DFT results

PBEsol ΔSCF on r2SCAN+rVV10 geometries run on dried a-SiO2 slab with a free OH coverage of 1.4 nm⁻² and strained Si exposed at the surface, C atom (in C7H6O; bonded to H, O and C, and to O of the surface) of reacted benzaldehyde (inserted into a surface Si-O bond), coverage 0.69 per nm² (remark: its lab check passed, but had no case like this; one small patch, and a learned potential made the glass; the surface is metastable, as it has a lower form; other products may be lower) finished: C 1s XPS peak position on a binding-energy scale zeroed at the adsorbate-free surface's vacuum level and calibrated with one measured line = 293.72 eV